Formula & Symmetry & Case & Method & Remark & Result \\
\hline
PdSnZr & No. 194 & neutral missing Pd atom, 36-atom host supercell & DFT-r2SCAN & - & DOS within ~0.4 eV of E$_F$ 0.594 states/eV per atom \\
Ni$_6$Si$_4$Zr & No. 187 & substitutional Ge impurity at the Si site (6-fold site), 25% Ge doping & MGGAC & doubtful: the average over energy may be far from the value at the Fermi level itself, and can even change the other way & DOS within ~0.4 eV of E$_F$ 0.488 states/eV per atom \\
W2TiMoSe8 & Cm & Zr substituting for W (site 2 of 2), 1 in 4 & r2SCAN+D3(BJ) & doubtful: the cell may not be fully relaxed & DOS within ~0.4 eV of E$_F$ 0.525 states/eV per atom \\
InS$_2$SeY$_4$ & No. 119 & - & DFT-HSE06 & - & DOS within ~0.4 eV of E$_F$ 0.235 states/eV per atom; isotropic shear modulus μ (Hill approximation) 46.61 GPa; aggregate Young's modulus Y (VRH) 116.1 GPa; max. Γ phonon freq. (computed cell) 274.2 1/cm; E$_{mix}$ (ref. Y$_4$InSe$_3$ and Y$_4$InS$_3$, both I4/mmm) 3.219 meV/atom; Poisson's ratio (Voigt–Reuss–Hill average) 0.245 \\
LaAuGa5 & P4/mmm & neutral La-on-Ga antisite (12-fold site), 28-atom cell & DFT-r2SCAN & - & DOS within ~0.4 eV of E$_F$ 0.372 states/eV per atom \\
AlCuPdZn & No. 99 & substitutional In impurity at the Zn site, sublattice concentration 1/8 & DFT-PBEsol & - & DOS within ~0.4 eV of E$_F$ 0.279 states/eV per atom \\
CHf$_2$Sn & No. 166 & neutral missing Hf atom, 28-atom host supercell & DFT-PBEsol & - & DOS within ~0.4 eV of E$_F$ 0.336 states/eV per atom \\
monoclinic Pt$_3$Si & - & - & DFT-HSE06 & - & DOS within ~0.4 eV of E$_F$ 0.195 states/eV per atom \\
Al$_2$Cu$_2$Ni & No. 166 & substitutional Co impurity at the Ni site, sublattice concentration 1/7 & DFT-r2SCAN & - & DOS within ~0.4 eV of E$_F$ 0.490 states/eV per atom; spin polarization around the Fermi energy -28.94 %; total magnetization of the cell 4.693 Bohr magnetons; maximum local spin moment 2.036 Bohr magnetons \\
ordered HfSe$_{1.4}$Te$_{0.6}$ & No. 156 & - & OFR2 & - & DOS within ~0.4 eV of E$_F$ 0.207 states/eV per atom \\
θ-Al$_2$Cu & - & - & DFT (LDA) & - & DOS within ~0.4 eV of E$_F$ 0.346 states/eV per atom \\
YTe2 & P4/nmm & neutral N interstitial, 24-atom cell & r2SCAN+rVV10 & doubtful & DOS within ~0.4 eV of E$_F$ 0.369 states/eV per atom \\
Au$_3$CuGa$_4$Sr$_2$ & No. 21 & neutral missing Au atom (4-fold site), 30-atom host supercell & AM05 & - & DOS within ~0.4 eV of E$_F$ 0.448 states/eV per atom \\
Ca$_4$ScTe$_8$Y$_3$ & No. 166 & neutral Y interstitial, 32-atom host supercell & r2SCAN+SOC & - & DOS within ~0.4 eV of E$_F$ 0.537 states/eV per atom \\
Ge$_3$La$_2$Pt & No. 25 & substitutional Lu impurity at the La site (next to 10 Ge and 2 Pt), sublattice concentration 1/8 & DFT-PBEsol & - & DOS within ~0.4 eV of E$_F$ 0.454 states/eV per atom \\
Ru2GeSi & Fm-3m & neutral Ge-on-Ru antisite, 32-atom cell & DFT-PBEsol & - & DOS within ~0.4 eV of E$_F$ 0.306 states/eV per atom \\